Calculated properties

Q: What does DFT (r2SCAN) give for GaSi$_2$Y$_2$ [P4/mbm]?
A: The maximum ρλ over the transport axes is 21.9 ×10⁻¹⁶ Ω m².

Q: What does DFT (r2SCAN) give for Ca2Zn17 [R-3m]?
A: The maximum ρλ over the transport axes is 15.3 ×10⁻¹⁶ Ω m².

Task: estimate the DFT (r2SCAN) result for CoIr$_2$ [I4/mmm].
Answer: maximum ρλ over the transport axes 9.28 ×10⁻¹⁶ Ω m²

Task: estimate the DFT (r2SCAN) result for Ca$_2$Cu$_4$Ga$_3$ [Cmce].
Answer: maximum ρλ over the transport axes 15.3 ×10⁻¹⁶ Ω m²

Task: estimate the DFT (r2SCAN) result for Eu$_2$O$_6$SrU [P2$_1$/c].
Answer: maximum ρλ over the transport axes 247 ×10⁻¹⁶ Ω m² and degree of spin polarization of the current 100 %

Q: What does DFT (r2SCAN) give for Ca$_4$In$_5$Y [P4/mmm]?
A: The maximum ρλ over the transport axes is 20.3 ×10⁻¹⁶ Ω m².

Q: What does DFT (r2SCAN) give for GaMg$_3$Pd$_3$ [R$\bar{3}$m]?
A: The maximum ρλ over the transport axes is 12.3 ×10⁻¹⁶ Ω m².

Task: estimate the DFT (r2SCAN) result for AuCo$_2$V$_2$ [P4/mbm].
Answer: maximum ρλ over the transport axes 20.7 ×10⁻¹⁶ Ω m²

Task: estimate the DFT (r2SCAN) result for AlMg$_2$Pt$_4$Si$_3$ [P$\bar{4}$m2].
Answer: maximum ρλ over the transport axes 15.3 ×10⁻¹⁶ Ω m²

Task: estimate the DFT (r2SCAN) result for Fe2As3 [R-3c].
Answer: maximum ρλ over the transport axes 149 ×10⁻¹⁶ Ω m²

Q: What does r2SCAN+rVV10 give for IrNb$_9$S$_{20}$ [P$\bar{1}$]?
A: The maximum ρλ over the transport axes is 190 ×10⁻¹⁶ Ω m².

Task: estimate the DFT (r2SCAN) result for La11Ag4Al9 [Cmmm].
Answer: maximum ρλ over the transport axes 59.8 ×10⁻¹⁶ Ω m²

Q: What does r2SCAN+rVV10 give for 2H-NbSe$_2$?
A: The maximum ρλ over the transport axes is 63.4 ×10⁻¹⁶ Ω m² and the degree of spin polarization of the current is 20 %.

Task: estimate the r2SCAN+rVV10 result for NSn$_2$Sr$_2$ [P2$_1$/m].
Answer: maximum ρλ over the transport axes 215 ×10⁻¹⁶ Ω m²

Task: estimate the DFT (r2SCAN) result for Ge$_3$La$_6$N$_2$ [I4/mmm].
Answer: maximum ρλ over the transport axes 375 ×10⁻¹⁶ Ω m²

Q: What does DFT (r2SCAN) give for CaMgCu2Ga2 [P-3m1]?
A: The maximum ρλ over the transport axes is 34.9 ×10⁻¹⁶ Ω m².